Simulation summary

## Ti5Sn3O (space group P63/mcm), 119Sn Mössbauer spectrum
r²SCAN results
isomer shift against CaSnO3 or SnO2 (Sn): 1.69 mm/s
quadrupole splitting (Sn): 1.44 mm/s
field gradient Vzz (Sn): -15.8 ×10²¹ V/m²
field gradient's asymmetry (Sn): 0.77

## rhombohedral OPPrZn
r²SCAN shifted to the HSE06 gap results
refractive index at long wavelengths: 2.77
electronic permittivity: 7.70
refractive index at 589 nm: 3.03
birefringence at long wavelengths: 0.022
birefringence at 589 nm: 0.061
onset of direct absorption at 1 per μm: 2.69 eV